Computed values

| formula | space group | theory | remark | net moment [μB/atom] |
|---|---|---|---|---|
| Tc23Ni6Pd15 | Pm | r2SCAN | - | 0.0 |
| NiMgLiSb | No. 216 | HSE06 | - | 0.0 |
| Al10Ga4Sr12O32Te | No. 82 | r2SCAN | - | 0.0 |
| FeBa2O4 | No. 139 | r2SCAN | the magnetic order is undecided | 0.6 |